Simulation summary

[ωB97X-D3(BJ)] gaseous V(NMe2)3⁻, quartet, anion of: tris(dimethylamido)vanadium: distance from central V to ligand N = 1.980 Å, angle N-V-N = 120 deg
[PBE0-D3(BJ)] gaseous V(NEt2)4: central-atom-to-ligand V-N distance = 1.863 Å, intrinsic atomic orbital charge on the central V = 1.28 e, central-atom V charge from Bader charge analysis = 1.95 e